First-principles data

DFT-r2SCAN gives Ti_Al–Ca_Al in alpha-Al2O3 a transition level above valence band (+2/+1) of -0.30 eV, a transition level above valence band (+1/0) of 0.08 eV, a transition level above valence band (0/-1) of 4.16 eV and a transition level above valence band (-1/-2) of 6.01 eV.
DFT-HSE06 predicts that C4H6AgN3 (100) (I-42d) (terminated by 2 H over NH2 (out of C2NH2), 2 C, 2 C (out of C2NH2) and 2 H, from the bulk band edges) has an electron affinity of 2.1 eV.
DFT-r2SCAN gives the (001) surface plane of scandium rhodium carbide Sc3RhC4 (C2/m) (terminated by Sc over Rh) a work function of 3.4 eV.
r2SCAN+rVV10 with HSE06 band edges predicts that interstitial S in Sr6SeS5 (C2/m) (in the growth that favours it most) has a formation energy with Fermi level in mid gap of 1.59 eV.
r2SCAN+rVV10 with HSE06 band edges predicts that a Si_N center in CuC3NH4I (P-1) (atomic chemical potentials pinned by the products of host decomposition) has a formation energy with Fermi level at valence band top (charge +1) of 2.81 eV, a formation energy with Fermi level at valence band top (charge 0) of 3.16 eV and a formation energy with Fermi level at valence band top (charge -1) of 4.35 eV.
DFT-r2SCAN predicts that a neutral V_Ba center in barium lanthanum zinc sulfide BaLa2ZnS5 (I4/mcm) (barium-rich environment) has a change of net moment of 0.0 μB.
DFT-r2SCAN gives intermetallic VRh3 (110) (Pm-3m) (terminated by half a plane of Rh over VRh) a work function of 4.3 eV.
DFT-r2SCAN gives intermetallic MgZrNi2Bi2 (101) (I-42d) (terminated by half a plane of Ni over MgBi, from the bulk band edges) an electron affinity of 3.7 eV.
r2SCAN+rVV10 gives the (10-11) surface plane of bismuth telluride Bi8Te3 (R-3m) (terminated by Te over Bi, Bi and Bi) a work function of 4.3 eV.
r2SCAN+rVV10 with HSE06 band edges gives a P_S center in GeRb2S3 (C2/m) (on the 4g position, fractional coordinates 0, 0.26, 0) a transition level above valence band (+1/0) of 1.23 eV, a transition level below conduction band (+1/0) of 2.16 eV, a transition level above valence band (0/-1) of 1.75 eV and a transition level below conduction band (0/-1) of 1.65 eV.
DFT-HSE06 gives a S_O center in wurtzite OZn (P63mc) (remark: shallow levels aren't counted) a lowest stable charge of 0 e.
DFT-HSE06 predicts that KHC2O4 (11-2) (P21/c) (terminated by O over K, from the bulk band edges) has an electron affinity of 2.6 eV.